Simulation summary

Task: estimate the r2SCAN+rVV10 result for Li2GeSe3 (Cmc21).
Answer: formation energy per atom -0.9 eV/atom

Q: What does r2SCAN give for RbHf₂Zr₂TiN₆ (P-3m1)?
A: The formation energy per atom is -1.7 eV/atom.

Q: What does r2SCAN give for Na₂HgSiS₄ (I-4)?
A: The formation energy per atom is -0.9 eV/atom.

Q: What does r2SCAN+rVV10 give for CdBeSiTe₄ (I-4)?
A: The formation energy per atom is -0.3 eV/atom.

Task: estimate the vdW-DF-cx result for Ga₂Se₅ (C2/m).
Answer: formation energy per atom -0.4 eV/atom

Task: estimate the r2SCAN result for LiCa₃ErO₅ (I-4).
Answer: formation energy per atom -3.2 eV/atom

Task: estimate the r2SCAN+rVV10 result for CaHf₂SnS₆ (C2/m).
Answer: formation energy per atom -1.6 eV/atom

Task: estimate the r2SCAN+rVV10 result for CrSn₂O₄(PO₄)₂ (Pbcn).
Answer: formation energy per atom -2.1 eV/atom